r²SCAN+rVV10 run on rhombohedral K2Mg5O30Sb6Sr2TeTi2 (space group #146) finished: theoretical direct band gap = 3.24 eV
r²SCAN+rVV10 run on orthorhombic Ag16Cd7GdInSe16Sn7Te16 (space group #35) finished: ΔHf = -0.34 eV atom⁻¹
hybrid DFT (HSE06) run on hexagonal In3Sc2Se6Y (space group #193) finished: theoretical band gap = 0.64 eV
DFT (r2SCAN) run on orthorhombic BaLu2Se4 (space group #63) finished: density ρ = 6.79 g/cc, energy of cohesion = 5.17 eV atom⁻¹; vs observed: BaLu2Se4 (CaFe2O4 type, Pnma): density = 6.97 g/cm³ (X-ray)
r²SCAN+rVV10 run on Ge3I4Br2 (space group Fdd2) finished: bulk elastic modulus = 12 GPa
DFT (r2SCAN) run on K2Ta3S6 (space group P63/mcm) finished: net spin moment = 0.00 μB per atom
DFT (r2SCAN) run on Rh7Pt3Sn2 (space group P-3m1) finished: ΔHf = -0.18 eV atom⁻¹
DFT (r2SCAN) run on Hf5Ta2C6O2 (space group R-3m) finished: average volume per atom = 12.1 Å^3/atom
DFT (r2SCAN) run on tetragonal O6TeY2 (space group #136) finished: theoretical band gap = 3.55 eV
r²SCAN+rVV10 run on trigonal B2Br4CdDy3FH8O2 (space group #143) finished: ΔHf = -1.52 eV atom⁻¹
DFT (r2SCAN) run on hexagonal B36ErV17 (0001) surface (space group #191) finished: work function Φ = 3.30 eV
r²SCAN+rVV10 run on monoclinic Mo2Nb2O11 (space group #12) finished: rigidity modulus = 51 GPa, Young's modulus of elasticity = 127 GPa
DFT (r2SCAN) run on tetragonal Au4Sn4Ti3 (space group #121) finished: net spin moment = 0.00 μB per atom
DFT (r2SCAN) run on orthorhombic BeO2Zn (0 1 0) surface (space group #33) finished: surface formation energy = 1.29 J/m²
r²SCAN+U run on ilmenite-type CuVO3 (space group R-3) finished: bulk elastic modulus = 168 GPa
r²SCAN+rVV10 run on orthorhombic CsCuSe4Y2 (0 0 1) surface (space group #63) finished: surface formation energy = 0.53 J/m²
derived from HSE06, and from the study of doping limits (r²SCAN+rVV10, against HSE06's band edges) run on monoclinic Al2Cu2Se10Si5 (space group #5) finished: separation of the n-type and p-type Fermi-level pinning energies = 0.89 eV
DFT (r2SCAN) run on rhombohedral Hf2KN4Ti (space group #160) finished: density ρ = 8.24 g/cc, E_compound − E_competing phases = 117 meV per atom, energy of cohesion = 6.25 eV atom⁻¹, electronic DOS g(EF) = 0.26 per eV per atom
DFT (PBEsol) run on Hf2Sb (space group I4/mmm) finished: average volume per atom = 21.4 Å^3/atom
DFT (r2SCAN) run on Tm2CuAl (space group P4/mmm), (111) surface finished: surface formation energy = 1.42 J/m²
the study of a defect (r²SCAN, against HSE06's band edges) run on beta-magnesium molybdate, H at an interstitial site (H_i) finished: defect formation energy at mid-gap under the most favorable growth conditions = 0.43 eV
DFT (r2SCAN) run on TaNi2Ru (space group P42/mmc), (112) surface finished: work function Φ = 4.98 eV
DFT (r2SCAN) run on Ta2Re (space group I4/mmm) finished: density ρ = 18.11 g/cc, E_compound − E_competing phases = -15 meV per atom, energy of cohesion = 8.23 eV atom⁻¹, electronic DOS g(EF) = 0.34 per eV per atom
DFT (r2SCAN) run on Co2Rh2Ga3Al (space group Pn-3m) finished: net spin moment = 0.00 μB per atom
DFT (r2SCAN) run on alpha-silver(II) sulfate (space group #15) finished: bulk elastic modulus = 35 GPa
r²SCAN+rVV10 run on tetragonal Hf4InSe7Ta12 (space group #99) finished: net spin moment = 0.00 μB per atom
DFT (r2SCAN) run on hexagonal Ge2Ni6Si (20-21) surface (space group #189), NM calculation finished: work function Φ = 4.79 eV
hybrid DFT (HSE06) run on orthorhombic As7Nd8O32Si (space group #23) (remark: 4f levels left out) finished: theoretical band gap = 1.09 eV
DFT (r2SCAN) run on orthorhombic CdNi (space group #63) finished: rigidity modulus = 35 GPa, Young's modulus of elasticity = 96 GPa
hybrid DFT (HSE06) run on NaGdI4 (space group P2/c) finished: theoretical direct band gap = 3.98 eV
RPBE against the same mixture relaxed again run on rhombohedral B6O12W (space group #148), compare: mixture finished: energy above the competing-phase mixture (RPBE) = 36 meV per atom
DFT (r2SCAN) run on rhombohedral Re5Sc3W (10-14) surface (space group #166) finished: surface formation energy = 2.86 J/m²